Mg₂Pt₅P₂ (space group No. 123) by DFT (PBEsol) -> density of states within about 0.4 eV of the Fermi level 0.261 states/eV per atom, shear modulus (Hill average) 57.30 GPa, Young's modulus (Hill average) 155.6 GPa, elastic constant C11 255.7 GPa, elastic constant C12 110.5 GPa, elastic constant C13 159.5 GPa
YSi₂ (space group No. 191) by r2SCAN meta-GGA -> density of states within about 0.4 eV of the Fermi level 0.499 states/eV per atom